InAl3As4 [P-43m], Mo on Al's site, an ordered alloy
functional: DD-RSH-CAM
d_min(Mo–As), q = +1: 2.48 angstrom
off-center displacement of Mo (charge state +1): 0.01 angstrom
d_min(Mo–As), q = 0: 2.53 angstrom
off-center displacement of Mo (charge state 0): 0.02 angstrom